Calculated properties

Calculations on the (110) face of K3 O4 Ta1 (Pmn2₁, No. 31) with r²SCAN yield an IP of 4.28 eV.
Calculations on the (010) surface of ZnSc4Hf(AsO4)6 (Imm2) with r²SCAN yield an IP of 7.73 eV.
Calculations on the (11-20) face of Na1 Nb1 S1 Se1 (P6₃mc, No. 186) with r2SCAN+rVV10 yield an IP of 4.51 eV.
With r2SCAN+rVV10, we obtain for the (010) surface of LaReO4(CO3) (Iba2) an IP of 8.32 eV.
With r2SCAN+rVV10, we obtain for the (110) face of half-Heusler LiMgSb an IP of 5.34 eV.
Calculations on the (210) face of Ba1 In1 La1 O5 Sr1 (Pnma, No. 62) with r²SCAN yield an IP of 4.38 eV.
Calculations on the (30-1) face of Nb2 O6 Ta1 (P2₁/c, No. 14) with r²SCAN yield an IP of 4.36 eV.
Calculations on the (110) face of Mg2 O7 V2 (C2/m, No. 12) with r²SCAN yield an IP of 7.78 eV.
With r²SCAN, we obtain for the (100) surface of Si2ON2 (Aea2) an IP of 7.06 eV.
Calculations on the (010) face of Ir1 Os1 S1 Sb1 Se1 Te1 (Pc, No. 7) with r2SCAN+rVV10 yield an IP of 5.25 eV.
With r2SCAN+rVV10, we obtain for the (100) face of Mo4 Se8 Si1 (F-43m, No. 216) an IP of 4.75 eV.
With r²SCAN, we obtain for the (010) face of Ac2 Ga1 N3 (C2/c, No. 15) an IP of 1.95 eV.